Ti2AlC [P6_3/mmc], additional atom of indium, on an Al site, having kicked out the Al atom / r2SCAN meta-GGA / magnetic moment of In 0 μB / relaxation volume 16.4 Å³ / shortest In-Ti distance 2.89 Å / shortest In-Al distance 3.05 Å